First-principles data

| Compound | Symmetry | Method | Result |
|---|---|---|---|
| ZrSi4C5 | R3m | SevenNet-l3i5+D3(BJ) (machine-learned potential) | shear modulus (Hill average) 42.83 GPa; Young's modulus (Hill average) 119.4 GPa; elastic constant C11 334.4 GPa; elastic constant C12 120.7 GPa; elastic constant C13 96.40 GPa; elastic constant C33 390.0 GPa |
| In6P5As | Pm | PET-OMAD-S (machine-learned potential) | shear modulus (Hill average) 30.59 GPa; Young's modulus (Hill average) 78.98 GPa |